Calculated properties

Crystal  Space group  Case  Functional  Remark  Zero-phonon line (ZPL) for hole capture at q = 0 [eV]  Relaxation energy for hole capture in charge state 0 [eV]  Average phonon energy for hole capture in charge state 0 [meV]  Lower-bound Huang-Rhys factor for capture of a hole by the defect with charge 0  Classical activation barrier to radiationless hole capture at a centre of charge 0 [eV]  Vertical emission energy for radiative hole capture by the 0 state [eV]
PtP2S6  C2  bromine atom occupying a sulfur lattice site, on the 4c site with fractional coordinates (0.24, -0.0, 0.76)  r2SCAN+rVV10 with HSE06 band edges  -  0.96  0.30  26  11.6  0.36  0.66
tristrontium tungstate  R-3  lanthanum atom occupying a strontium lattice site  r2SCAN with HSE06 band edges  further charges may be stable  3.75  0.96  77  12.4  2.02  2.79